Calculated properties

reaction Al(C₂H₅)F₂* → Al(C₂H₅)F* + F* on Al-terminated D023-ZrAl₃(110) by rev-vdW-DF2 (remark: this method puts whole depositions too far uphill) → reaction energy relative to isolated adsorbed species, without coadsorbate interactions 0.24 eV
clean rutile-type GeO₂(110), etch step (*O)GeCl4 → the surface without it + GeCl4(g) (GeCl4 leaving; once the site has reacted with 4 HCl), cell area 1.07 nm² by rev-vdW-DF2//r2SCAN+rVV10 (remark: not checked against measurements; sensitive to the slab's thickness) → reaction energy (products separated) 0.18 eV
reaction Si3H8* → SiH3SiH2* + SiH3* on Si-terminated IrSi(011) (axes b < a < c) precovered with 8.9 Cl per nm², supercell area of 1.57 nm² by optB88-vdW//rev-vdW-DF2 (remark: not checked against measurements) → reaction energy relative to isolated adsorbed species, without coadsorbate interactions -1.59 eV
the reaction CH3CH2CHCH2* → CH3CHCHCH2* + H* on Ir(100) by rev-vdW-DF2 (remark: not checked against measurements) → reaction energy relative to isolated adsorbed species, without coadsorbate interactions -0.62 eV
the reaction SiH* → H* + Si* on Si-terminated Mo3Si(110) precovered with 17.7 F per nm², 1.35 nm² cell by RPBE//rev-vdW-DF2 (remark: not checked against measurements; the surface itself rearranges; the layer rearranges into a higher form than its reference, and a lower one may exist; an adsorbed state may be short-lived) → reaction energy relative to isolated adsorbed species, without coadsorbate interactions 1.01 eV
reaction SiH3CH3* → CH3* + SiH3* on Ru/Si-terminated CsCl-type RuSi(110) precovered with 6.2 CO per nm², supercell area of 0.97 nm² by optB88-vdW//rev-vdW-DF2 (remark: not checked against measurements; it may split as it lands; the surface itself rearranges) → reaction energy relative to isolated adsorbed species, without coadsorbate interactions 0.00 eV
reaction Al(hfac)* → Al* + hfac* on Al/Cu-terminated θ-CuAl2(101), hfac: hexafluoroacetylacetonate by r2SCAN+rVV10//rev-vdW-DF2 (remark: this method puts whole depositions too far uphill; the surface itself rearranges) → reaction energy relative to isolated adsorbed species, without coadsorbate interactions 0.42 eV
reaction Ta(NH3)Cp(CO)* → Ta(NH3)(Cp)* + CO* on N-terminated ε-TaN(10-11) by r2SCAN+rVV10//rev-vdW-DF2 (remark: this method puts whole depositions too far uphill) → reaction energy relative to isolated adsorbed species, without coadsorbate interactions 0.74 eV
the reaction Al(N(CH3)2)2(acac)* → Al(N(CH3)2)(acac)* + N(CH3)2* on Al-terminated Ni2Al3(10-11), acac: acetylacetonate by rev-vdW-DF2 (remark: this method puts whole depositions too far uphill) → reaction energy relative to isolated adsorbed species, without coadsorbate interactions -0.31 eV
Pt(111) clean surface, reaction BH3 → BH2* + H* (dissociative adsorption), 1.07 nm² supercell by RPBE//r2SCAN+rVV10 (remark: not checked against measurements; its electronic state is in doubt; other bonds change too) → overall reaction energy, from the separated reactants to the product -2.23 eV
scission of surface-bound Ru(PF₃)₄ into surface-bound Ru(PF₃)₃ and PF₃ on the Al/Ru termination of RuAl(110) by r2SCAN+rVV10//rev-vdW-DF2 (remark: this method puts whole depositions too far uphill; the slab's lower magnetic state isn't used) → reaction energy relative to isolated adsorbed species, without coadsorbate interactions -0.70 eV
Cl loss from WO₂Cl* to give WO₂* and Cl* on the Si-terminated (112) facet of tetragonal-phase WSi₂ already carrying 12.9 O adatoms per nm², supercell area of 1.24 nm² by rev-vdW-DF2 (remark: this method puts whole depositions too far uphill; the surface itself rearranges; the layer rearranges into a higher form than its reference, and a lower one may exist; may include a further rebuilding of the surface) → reaction energy relative to isolated adsorbed species, without coadsorbate interactions 0.12 eV
LiF (100), ligand transfer F* + SiCl3(CH3) → Cl* + SiFCl2(CH3), which hands Cl to a top Li atom (originally bonded to 5 F), 1.18 nm² supercell by rev-vdW-DF2//r2SCAN+rVV10 (remark: not checked against measurements; the product has a lower form) → overall reaction energy, separated reactants to separated products 1.36 eV, desorption energy (E_des) of the gas-phase product 0.77 eV
dissociation of SiHN(C(CH₃)(NCH₃))(CH₃)* into SiN(C(CH₃)(NCH₃))(CH₃)* and H* on Co/Si-terminated CoSi₂(110) by optB88-vdW//rev-vdW-DF2 (remark: not checked against measurements) → reaction energy relative to isolated adsorbed species, without coadsorbate interactions -0.19 eV
a-Si₂N₂O, reaction Si-N + CH3OH → Si-OCH3 + H-N of one molecule with one Si-N bond, one representative scissile bond of 1.69 Å making angles of 90° and 156° at N, first shells: 1 O and 3 N around the attacked Si, 3 Si around the leaving N by r2SCAN on r2SCAN+rVV10 geometries (remark: the same calculation in r2SCAN+rVV10 missed its lab check on reaction energies; a learned potential made the glass; other bonds change too; the attacked bond doesn't fully break) → reaction energy relative to the gas-phase molecule and the pristine glass (negative = exothermic) 3.15 eV
hydroxylated α-cristobalite SiO₂(101) (4.9 OH/nm², single silanols), etch step (*CH2)SiF3 + HF(g) + NH3(g) → *CH3 + NH3(g) + SiF4(g) (HF breaking the last Si-C back bond, with NH3 as the proton's relay), cell area 1.63 nm² by HSE06-D3(BJ)//r2SCAN+rVV10 (remark: not checked against measurements) → overall reaction energy (isolated reactants to isolated products) -0.90 eV, reaction energy E_rxn (separated reactants to separated products, best of the sites sampled) -0.95 eV, E(adsorbed products) − E(separated reactants) -1.57 eV, desorption energy E_des of both gas-phase products 0.66 eV
a-TiSi₂O₆, reaction Si-O + H2O → Si-OH + H-O of one molecule with one Si-O bond, at one 1.61 Å bond chosen for a low-energy saddle point, where the Si under attack has 4 O neighbours and the leaving O has 1 Si and 2 Ti, its other bonds lying at 111° and 138° to this one by r2SCAN on r2SCAN+rVV10 geometries (remark: the same calculation in r2SCAN+rVV10 missed its lab check on reaction energies; a learned potential made the glass; other bonds change too; the search is unsure in glasses with a metal; the attacked bond doesn't fully break; counted from a lower form of the glass) → reaction energy relative to the gas-phase molecule and the pristine glass (negative = exothermic) -0.27 eV
otherwise bare Si₀.₅Ge₀.₅(001)-2×1 surface, biaxially strained by −2.0% to match the in-plane lattice of Si, reaction SnH2* → SnH* + H* (decomposition of an adsorbed fragment; the group's H moves to a surface Ge atom that is bonded to its site) bridging neighbouring atoms of two dimers in one row (Si and Si), 2.36 nm² supercell by rev-vdW-DF2//r2SCAN+rVV10 (remark: not checked against measurements; a state with two lone dangling bonds may have a lower, spin-polarized form; one random arrangement of the alloy) → net energy change on reaction, ΔE -0.17 eV
AlN(10-10), with one NH2 on each top Al and one H on each top N, reaction N-H* + Ti(NMe2)4 → N-Ti(NMe2)3* + HNMe2 (first ligand exchange), 0.93 nm² cell by RPBE//r2SCAN+rVV10 (remark: not checked against measurements; other bonds change too) → overall reaction energy ΔE (isolated reactants → isolated products) 1.59 eV, ΔE_rxn from separated reactants to products still adsorbed on the surface 1.91 eV, desorption energy E_des of the gaseous product -0.33 eV
bare wurtzite ZnO(10-10), etch step *ZnBr + *O + HBr(g) → *ZnBr-Br + *O-H, where Br is shared with Zn (HBr splitting its H-Br bond; once the site has reacted with 1 HBr), 1.34 nm² cell by rev-vdW-DF2//r2SCAN+rVV10 (remark: not checked against measurements) → energy of the product state with respect to the non-interacting reactants -2.00 eV
cleavage of CH₃CHO* into CH₃CO* and H* on Al/Cu-terminated η2-CuAl(001) (setting with b shortest and a longest) by rev-vdW-DF2 (remark: not checked against measurements) → reaction energy relative to isolated adsorbed species, without coadsorbate interactions 0.47 eV
splitting of surface-bound C₂H₂ into surface-bound CHC and H on the Al/Ir-terminated (110) face of IrAl already carrying 15.6 adsorbed aluminum atoms per square nanometer, supercell area of 1.02 nm² by RPBE//rev-vdW-DF2 (remark: not checked against measurements) → reaction energy relative to isolated adsorbed species, without coadsorbate interactions 0.99 eV
scission of surface-bound SiF₂N(CH₃)₂ into surface-bound N(CH₃)₂ and SiF₂ on the Si/Ti termination of Ti₅Si₃(0001) by r2SCAN+rVV10//rev-vdW-DF2 (remark: not checked against measurements; run without spin, with rev-vdW-DF2's change with spin added; the program warned about an electronic state) → reaction energy relative to isolated adsorbed species, without coadsorbate interactions -0.01 eV
bare ZrO₂(-111) in the monoclinic phase, reaction ZnEt* → Zn* + Et* (further dissociation; following ZnEt2 → ZnEt* + Et*; the grafted Zn is bonded to one O of the surface), 1.33 nm² supercell by RPBE//r2SCAN+rVV10 (remark: not checked against measurements) → net energy change on reaction, ΔE 2.59 eV
the reaction HCOOH* → HCO* + OH* on Ru(10-15) precovered with 5.9 C2H5 per nm², 1.35 nm² cell by optB88-vdW//rev-vdW-DF2 (remark: not checked against measurements; the layer rearranges into a higher form than its reference, and a lower one may exist; the layer rearranges into a lower form than its reference; the layer has a lower arrangement that the search missed; the search may have missed a lower arrangement of the layer) → reaction energy relative to isolated adsorbed species, without coadsorbate interactions -0.77 eV
transfer of Cl from Ti(N(CH₃)₂)2(NH₃)Cl₂* to the surface, giving Ti(N(CH₃)₂)2(NH₃)Cl* and Cl*, on N/Ti-terminated TiN(100) by RPBE//rev-vdW-DF2 (remark: this method puts whole depositions too far uphill) → reaction energy relative to isolated adsorbed species, without coadsorbate interactions 0.66 eV
porous low-k organosilicate glass (SiCOH) with two methyl groups per three Si atoms (simulated as Si₂₇C₁₈O₄₅H₅₄), reaction Si-CH3 + HBr → Si-Br + CH4 of one molecule with one Si-CH3 bond, lowest value found among bonds of this type by r2SCAN+rVV10 (remark: this method missed its lab check on reaction energies; the glass is a bond-switching model) → energy of reaction (referenced to the free gas and pristine glass, with the byproduct desorbed to the gas phase, negative when favorable) -1.05 eV
amorphous LaAlO3, reaction Al-O + H2 → Al-H + H-O of one molecule with one Al-O bond, at one 1.76 Å bond picked as typical, with the attacked Al bonded to 4 O, and the leaving O to 2 Al and 1 La at angles of 113° and 125° to the bond by r2SCAN on r2SCAN+rVV10 geometries (remark: the same calculation in r2SCAN+rVV10 missed its lab check on reaction energies; a learned potential made the glass; other bonds change too; the search is unsure in glasses with a metal; the attacked bond doesn't fully break) → reaction energy relative to the gas-phase molecule and the pristine glass (negative = exothermic) 1.70 eV
bond scission in Al(CH₃)₃* to give Al(CH₃)₂* and CH₃* on the RhAl(110) slab terminated by Al and Rh and precovered with rhodium at 15.8 atoms/nm², supercell area of 1.01 nm² by RPBE//rev-vdW-DF2 (remark: this method puts whole depositions too far uphill; a bond is so stretched that an adsorbate may be little more than its pieces; an adsorbed state may be short-lived; it may split as it lands) → reaction energy relative to isolated adsorbed species, without coadsorbate interactions 0.03 eV
Si(100)-(2×1):H with one H on each dimer atom, etch step (*Si)2SiI2 + I(g) → (*Si)SiI3 + *Si• (I• breaking the Si-Si back bond; once the site has reacted with 1 HI), 1.18 nm² supercell by rev-vdW-DF2//r2SCAN+rVV10 (remark: not checked against measurements; its electronic state is in doubt; without the halogen atom's spin-orbit coupling) → reaction energy ΔEr from the isolated reactants to the product -0.79 eV
SiH₃N(CH₃)₂_ads → N(CH₃)₂_ads + SiH₃_ads on ScSi(010) (Sc/Si-term., c < a < b) by r2SCAN+rVV10//rev-vdW-DF2 (remark: not checked against measurements) → reaction energy relative to isolated adsorbed species, without coadsorbate interactions -0.09 eV
otherwise clean Ge(111)-2×2 with adatoms, reaction Br* + H* → HBr(g) (recombinative desorption) at an adatom and the nearest rest atom (Ge-Br and Sn-H), 1.66 nm² cell by rev-vdW-DF2//r2SCAN+rVV10 (remark: not checked against measurements) → overall reaction energy, products separated 0.90 eV, reaction energy to the adsorbed products, before desorption 0.66 eV, E_des of the gaseous product 0.24 eV